Simulation summary

Calculations on SbB2CO6 (P1, triclinic) with r2SCAN+rVV10 yield an E_f of -1.9 eV atom⁻¹. With r²SCAN, we obtain for AgThNTe (P4/nmm, tetragonal) an E_f of -1.3 eV atom⁻¹. With r²SCAN, we obtain for Th11Os14Ta4B2O20 (P4/mmm, tetragonal) an E_f of -2.5 eV atom⁻¹. Calculations on TmFe2Te4 (P-3m1, trigonal) with r²SCAN yield an E_f of -0.5 eV atom⁻¹.